DFT results

At the AM05 level, Ti₇HfSi₇Ge (Pm) (+3% (001) biaxial strain) shows a DOS within ~0.4 eV of E_F of 0.450 states/eV per atom. According to BLYP, hafnium zirconium niobium nitride (HfZr₄NbN₆) (Cm) has a DOS within ~0.4 eV of E_F of 0.378 states/eV per atom. According to SCAN, chromium molybdenum nitride (CrMoN₂) (Cm) (remark: doubtful: the cells may differ in a second way, such as a distortion that only some of them made, so their differences needn't come from the stated change) has a DOS within ~0.4 eV of E_F of 0.482 states/eV per atom. According to DFT-PBEsol, W₂VNbGe₄Si₄ (Pmmm) (sheared by +4.5% between the [010] and [100] axes) has a DOS within ~0.4 eV of E_F of 0.310 states/eV per atom. According to DFT-PBEsol, hafnium vanadium oxide (HfVO₄) (Pc) (ferromagnetic (001) planes stacked antiferromagnetically) has a DOS within ~0.4 eV of E_F of 0.413 states/eV per atom, a maximum local spin moment of 0.611 μB and a ΔE with respect to the FM-initialized state of 62.01 meV per V atom. At the WC level, Au3Cu5Sn8 (Pm) (+1% uniaxial strain along [001]) shows a DOS within ~0.4 eV of E_F of 0.323 states/eV per atom. At the DFT-PBEsol level, zirconium niobium nitride (Zr₆NbN₇) (R3̄m) shows a DOS within ~0.4 eV of E_F of 0.335 states/eV per atom. At the GFN1-xTB (tight binding) level, tantalum tungsten molybdenum selenide (TaWMo₂Se₈) (Pmm2) (-1.2% (010) biaxial strain) shows a DOS within ~0.4 eV of E_F of 0.315 states/eV per atom, an E_strain of 3.145 meV per atom and a mean in-plane stress σ_∥ (positive = tensile) of -2.215 GPa. At the DFT-PBE level, manganese iridium rhodium silicide (Mn₄Ir₃RhSi₄) (Pm) (uniaxially strained by -0.8% along [010]) shows a DOS within ~0.4 eV of E_F of 0.514 states/eV per atom, a spin polarization near E_F of -16.81 %, a maximum local spin moment of 3.385 μB, an E_strain of 0.479 meV per atom and a uniaxial stress (+ tensile, − compressive) of -1.392 GPa. According to LAK, SbB₂As₃ (Cmc2₁) (16 GPa) has a DOS within ~0.4 eV of E_F of 0.157 states/eV per atom. According to DFT-r2SCAN, calcium iron sulfide (CaFe₂S₄) (I4₁/amd) (remark: doubtful: the average over energy may be far from the value at the Fermi level itself, and can even change the other way) has a DOS within ~0.4 eV of E_F of 0.608 states/eV per atom. According to DFT-PBEsol, intermetallic Zr₄Co₂In₅ (P2/m) (+1.5% (001) biaxial strain) has a DOS within ~0.4 eV of E_F of 0.551 states/eV per atom, an E_strain of 4.243 meV per atom and a mean in-plane stress σ_∥ (positive = tensile) of 2.440 GPa. At the DFT-r2SCAN level, Hf3NbO8 (Pm-3m) (+1.5% biaxial strain in the (001) plane) (remark: doubtful: the average over energy may be far from the value at the Fermi level itself, and can even change the other way) shows a DOS within ~0.4 eV of E_F of 0.334 states/eV per atom. According to DFT-PBE, zirconium copper antimonide (Zr₅CuSb₃) (P6₃/mcm) has a DOS within ~0.4 eV of E_F of 0.619 states/eV per atom. At the rSCAN level, fcc Pt (remark: doubtful) shows a DOS within ~0.4 eV of E_F of 1.509 states/eV per atom. At the DFT-PBEsol level, FeSe (R-3m) (on the lattice of MnSe) shows a DOS within ~0.4 eV of E_F of 1.410 states/eV per atom and a maximum local spin moment of 3.144 μB. At the DFT-r2SCAN level, ZnBi (Pbca) shows a DOS within ~0.4 eV of E_F of 0.090 states/eV per atom. According to DFT (LDA), RuCoIr2Si8 (P2/m) (on the lattice of RuCoNi2Si8) has a DOS within ~0.4 eV of E_F of 0.357 states/eV per atom. At the SCAN level, chromium nitride (CrN) (I4/mmm) (remark: doubtful) shows a DOS within ~0.4 eV of E_F of 0.068 states/eV per atom. According to RPBE, Al₆N₅P (P3m1) (+2% biaxial (0001) strain at constant perpendicular cell length) has a DOS within ~0.4 eV of E_F of 0.050 states/eV per atom. At the DFT-r2SCAN level, titanium vanadium tungsten nitride (TiVW₂N₂) (C222₁) shows a DOS within ~0.4 eV of E_F of 0.407 states/eV per atom and a total-energy difference E − E(ordered Imm2) of -3.686 meV per atom. At the optB88-vdW level, Re₂W₂S₇Se (P3m1) shows a DOS within ~0.4 eV of E_F of 0.398 states/eV per atom. According to DFT-r2SCAN, niobium zirconium titanium silicide (NbZrTi₂Si₈) (Amm2) has a DOS within ~0.4 eV of E_F of 0.320 states/eV per atom. At the WC level, intermetallic La₂NiIn₅Ga₅ (I4̄m2) shows a DOS within ~0.4 eV of E_F of 0.381 states/eV per atom. At the PBE+D3(BJ) level, intermetallic LaSn₂ (Cmce) shows a DOS within ~0.4 eV of E_F of 0.644 states/eV per atom. According to DFT-PBEsol, tantalum tungsten sulfide (TaW₃S₈) (Pmm2) (8 GPa) has a DOS within ~0.4 eV of E_F of 0.213 states/eV per atom. According to DFT-PBEsol, LiNiO2 (Fd-3m) has a DOS within ~0.4 eV of E_F of 0.544 states/eV per atom, a spin polarization near E_F of 90.23 % and a maximum local spin moment of 0.745 μB. According to DFT-PBEsol, MoTi₃Si₂C₆ (C2) (-1% (001) biaxial strain) has a DOS within ~0.4 eV of E_F of 0.436 states/eV per atom, an E_strain of 1.387 meV per atom and a mean in-plane stress σ_∥ (positive = tensile) of -1.904 GPa. At the DFT-PBEsol level, YFe4Al8 (I4/mmm) shows a DOS within ~0.4 eV of E_F of 0.571 states/eV per atom, a spin polarization near E_F of -27.32 % and a maximum local spin moment of 1.373 μB. According to AM05, Pb2HfNbO6 (P4/mmm) (P4/mmm order with 33% unlike pairs) has a DOS within ~0.4 eV of E_F of 0.344 states/eV per atom. At the DFT-PBEsol level, TiCrCN (Cm) (-0.75% (001) biaxial strain) shows a DOS within ~0.4 eV of E_F of 0.415 states/eV per atom, a maximum local spin moment of 1.675 μB, an E_strain of 2.062 meV per atom and a mean in-plane stress σ_∥ (positive = tensile) of -4.707 GPa. At the r2SCAN+rVV10 level, Al4B4N7As (Pm) shows a DOS within ~0.4 eV of E_F of 0.049 states/eV per atom.